DFT results

Compound & Symmetry & Theory & Remark & Energy of mixing from Bi2O2Se and Sc2O2Se in the I4/mmm structure [meV/atom] \\
\hline
ScBiO2Se & Cmcm & r2SCAN meta-GGA & doubtful: it includes the strain energy of another functional's geometry & 41.23 \\
Bi3O4ScSe2 & Amm2 & GGA-PBE & doubtful: the cell and its end members may not have kept one structure & 25.94 \\